Ag2Ir2Ca3SrN2 [Pmna] by DFT-r2SCAN => density of states within about 0.4 eV of the Fermi level 0.367 states/eV per atom, energy relative to the Fmmm order -4.277 meV/atom
AgPAsN [C2], C2 ordering, 50% unlike pairs by DFT (LDA) (remark: doubtful: the cells may differ in a second way, such as a distortion that only some of them made, so their differences needn't come from the stated change) => density of states within about 0.4 eV of the Fermi level 0.245 states/eV per atom
Ti2Zr3Si3 [Cmcm] by DFT-r2SCAN => density of states within about 0.4 eV of the Fermi level 0.784 states/eV per atom
Cu2AuGeTe4 [Ama2] by DFT-r2SCAN => density of states within about 0.4 eV of the Fermi level 0.400 states/eV per atom, energy relative to the I-42m order 8.238 meV/atom
Sn6Cu3Ni2Co [P3m1] by DFT-r2SCAN => density of states within about 0.4 eV of the Fermi level 0.462 states/eV per atom
Ir2ZrSiGe [I4mm], using the ZrNi2SiGe cell parameters by TM => density of states within about 0.4 eV of the Fermi level 0.320 states/eV per atom
Cu8PtCo2 [C2/m] by optPBE-vdW => density of states within about 0.4 eV of the Fermi level 0.703 states/eV per atom, spin polarisation near the Fermi level -52.15 %, largest spin moment on one atom 1.545 μB
AuCrTe4 [P2/m] by mTASK => density of states within about 0.4 eV of the Fermi level 0.221 states/eV per atom, largest spin moment on one atom 3.570 μB
TaMoO5 [P4/nmm] by PBEsol+SOC => density of states within about 0.4 eV of the Fermi level 0.349 states/eV per atom
AuMn [Pm-3m] by DFT-PBEsol (remark: doubtful: the cell's symmetry or starting geometry may have kept it from a lower structure) => density of states within about 0.4 eV of the Fermi level 0.599 states/eV per atom, largest spin moment on one atom 3.752 μB, magnetocrystalline anisotropy (positive for an easy axis) 0.000 meV/atom, magnetocrystalline anisotropy per volume (positive for an easy axis) 0.000 MJ/m³, orbital moment of the most magnetic element -0.016 μB; vs experiment: AuMn (distorted CsCl type, P4/mmm): ordered moment = 3.5 μB (for Mn)
Li7Mg5Ni4Ag2 [Cm], +1% biaxial strain in the (001) plane by HSEsol => density of states within about 0.4 eV of the Fermi level 0.318 states/eV per atom
ZrMo3S8 [Imm2], +1% biaxial strain in the (010) plane by DFT (LDA) (remark: doubtful: the average over energy may be far from the value at the Fermi level itself, and can even change the other way) => density of states within about 0.4 eV of the Fermi level 0.318 states/eV per atom
Fe2Co7Pt3 [Cm], -3% biaxial strain in the (001) plane, other dimensions held by DFT-HSE06 (remark: doubtful: the cells may be in different spin or electronic states, so their differences needn't come from the stated change) => density of states within about 0.4 eV of the Fermi level 0.356 states/eV per atom, spin polarisation near the Fermi level -41.91 %, largest spin moment on one atom 3.314 μB
TlSe-type GaInSe2, starting from the I4cm structure by SCAN => density of states within about 0.4 eV of the Fermi level 0.138 states/eV per atom
PbHf5Se8 [C2/m], biaxially strained by +2% in the (100) plane, cell otherwise fixed by rVV10 => density of states within about 0.4 eV of the Fermi level 0.530 states/eV per atom, energy relative to the unstrained cell 8.064 meV/atom, mean in-plane stress, positive in tension 2.493 GPa
Pt6HfY [Cmmm], P4/mmm configuration by BEEF-vdW => density of states within about 0.4 eV of the Fermi level 0.482 states/eV per atom